{"compound": "AlCuSeS", "space_group": "I2₁2₁2₁, No. 24", "system": "element: S, hole: whole", "method": "r2SCAN, with a whole hole", "first inflection point of the S K-edge with a full core hole [eV]": 2472.7, "full-core-hole first-peak position in S 1s XAS [eV]": 2473.4, "σ_abs at the first S K-edge XAS peak (FCH) [Mb]": 0.161, "energy of the strongest S K-edge peak (full core hole) [eV]": 2473.4}
{"compound": "GaCdAsS", "space_group": "R3m, No. 160", "system": "element: S, hole: whole", "method": "r2SCAN, with a whole hole", "first inflection point of the S K-edge with a full core hole [eV]": 2471.7, "full-core-hole first-peak position in S 1s XAS [eV]": 2472.6, "σ_abs at the first S K-edge XAS peak (FCH) [Mb]": 0.166, "energy of the strongest S K-edge peak (full core hole) [eV]": 2472.6}